ZnTe [P6₄22], +2.4% biaxial strain in the (11-20) plane
functional: DD-r2SCANH
theoretical smallest direct gap: 1.354 eV
experiment: unstrained ZnTe (sphalerite, F-43m): band gap = 2.25 eV (at Γ)

half-Heusler TiPtGe
functional: hybrid DFT (HSE06)
theoretical band gap: 1.66 eV

Cd₃HgSn₄S₄ [Cm], +2% uniaxial strain along [001]
functional: DFT (PBEsol)
remark: without LO-TO splitting
top optical phonon: 245 cm⁻¹

Si₅CGe₄ [I-4m2], +2.4% shear strain between [110] and [001]
functional: DFT (r2SCAN)
remark: without LO-TO splitting
top optical phonon: 558 cm⁻¹

L10 AuPd
functional: r2SCAN+rVV10
density of states within about 0.4 eV of the Fermi level: 0.767 states/eV per atom

CuAgBi [P6₃mc], on the lattice of CuInBi
functional: WC
theoretical band gap: 0.00 eV

ScGaAl₂N₄ [Pm], -1.5% biaxial strain in the (100) plane, other dimensions held
functional: DFT (PBEsol)
energy relative to the unstrained cell: 7.577 meV/atom
mean in-plane stress, positive in tension: -7.110 GPa

Ga2Al2Te3S3 [Cm]
functional: SCAN+rVV10
energy of formation: -0.66 eV per atom

ordered Mg₀.₇₅Zn₀.₂₅O [Pm-3m]
functional: PBEsol+D3
energy of formation: -2.49 eV per atom

Mg₅CdS₂Se₂Te₂ [P1]
functional: DFT (PBEsol)
transverse speed of sound in a polycrystal: 2.021 km/s
elastic Debye temperature: 224.9 K

YNaSSe [Cmmm]
functional: r2SCAN+D3(BJ)
energy of formation: -2.02 eV per atom

LaSc₅N₆ [P-3m1]
functional: DFT (PBEsol)
remark: without LO-TO splitting
top optical phonon: 612 cm⁻¹

CdAsS2Br [C2/m]
functional: hybrid DFT (HSE06)
theoretical smallest direct gap: 1.768 eV

ScIn₂AlN₄ [R-3m], at 8 GPa
functional: DFT (PBEsol)
theoretical smallest direct gap: 2.027 eV

Sb2SSeTe [P21/m], +2% biaxial strain in the (010) plane
functional: MACE-MPA-0+D3(BJ) (machine-learned potential)
energy relative to the unstrained cell: 3.759 meV/atom
mean in-plane stress, positive in tension: 1.011 GPa

PdAuZn [I4mm]
functional: r2SCAN+SOC
energy of formation: -0.36 eV per atom

Mg₃Pb₄S₇ [R-3m], +1.5% uniaxial strain along [0001]
functional: DFT (r2SCAN)
energy relative to the unstrained cell: 1.424 meV/atom
uniaxial stress, positive in tension: 1.335 GPa

Mg₂GeO₄ [Fddd]
functional: PET-OMat-S (machine-learned potential)
lowest optical phonon at the zone centre (negative if imaginary): -56.17 cm⁻¹

Sr3Fe2O5 [Immm], at 4 GPa
functional: DFT (PBEsol)
remark: doubtful; without LO-TO splitting
top optical phonon: 613 cm⁻¹

W3Ti [Pmm2]
functional: DFT (PBEsol)
resistivity at 300 K: 57.3 μΩ cm

Si₆C₃Sn₂Ge [Fmm2]
functional: PET-MAD-S 1.6 (machine-learned potential)
volume: 17.7 Å³ per atom

Pd₅Ag₃ [Cmmm], +0.8% uniaxial strain along [010]
functional: DFT (r2SCAN)
theoretical band gap: 0.00 eV

Rb5AuO2Te [P4/mmm]
functional: DFT (r2SCAN)
remark: without LO-TO splitting
top optical phonon: 584 cm⁻¹

NaLiZnS₂ [P3m1]
functional: AFQMC
cohesive energy: 3.322 eV/atom

BaAgAuSiSe₄ [C2]
functional: SCAN
remark: doubtful: it includes the strain energy of another functional's geometry
energy of formation: -0.87 eV per atom

Sc₂CSe [P6₃/mmc]
functional: DFT (r2SCAN)
density of states within about 0.2 eV of the Fermi level: 0.057 states/eV per atom

MgCd2ZnSe4 [R3m]
functional: hybrid DFT (HSE06)
lowest optical phonon at the zone centre (negative if imaginary): 30.62 cm⁻¹

orthorhombic Sb₂Se₃ [Pnma], -2% biaxial strain in the (010) plane
functional: TASK
theoretical band gap: 1.44 eV
experiment: unstrained Sb2Se3 (Pnma): band gap = 1.2 eV (300 K)

TaRu₃Ge₂ [P4/mmm], -1.6% uniaxial strain along [001]
functional: PET-OMat-S (machine-learned potential)
remark: without LO-TO splitting
top optical phonon: 250 cm⁻¹

ordered Sn₀.₂₅Si₀.₇₅ [P3m1], -1% uniaxial strain along [0001]
functional: DFT (PBEsol)
lowest optical phonon at the zone centre (negative if imaginary): 61.02 cm⁻¹
mean lattice thermal conductivity at 300 K: 42.03 W/(m K)
lattice thermal conductivity across the c axis at 300 K: 49.68 W/(m K)
lattice thermal conductivity along the c axis at 300 K: 26.75 W/(m K)
mean lattice thermal conductivity at 300 K with a single isotope of each element: 46.87 W/(m K)

Mg₄YSc₃Ir₂ [Amm2], -2.25% biaxial strain in the (010) plane, other dimensions held
functional: DFT (r2SCAN)
mean distance to the nearest neighbour: 2.878 Å
shortest distance from Sc to its first shell of neighbours: 2.703 Å
longest distance from Sc to its first shell of neighbours: 2.811 Å

BaSr₂MgO [P4/mmm]
functional: DFT (r2SCAN)
theoretical band gap: 0.00 eV